| Crystal | Symmetry | Theory | Result |
|---|---|---|---|
| Ra2PoO | P4/nmm | r2SCAN+rVV10 | electric field gradient Vzz at Po -4.06 ×10²¹ V/m²; EFG asymmetry parameter η at the Po site 0.00; electric field gradient Vzz at O -1.40 ×10²¹ V/m²; EFG asymmetry parameter η at the O site 0.00; O NQCC (absolute value) 0.870 MHz; O NQR frequency ν_NQR (highest line) 0.261 MHz |
| K3BiPu2S6 | No. 12 | HSE | calculated minimum direct energy gap 2.88 eV |
| Sc5HfCo6 | No. 65 | r²SCAN | resistivity–mean free path product along the worst axis 16.2 ×10⁻¹⁶ Ω m²; current spin polarization 47 % |
| SrAgAl2Si | No. 44 | r²SCAN | mean atoms-in-molecules (AIM) charge on Sr 1.34 e; mean atoms-in-molecules (AIM) charge on Ag -0.95 e; mean atoms-in-molecules (AIM) charge on Al 0.71 e; mean atoms-in-molecules (AIM) charge on Si -1.82 e |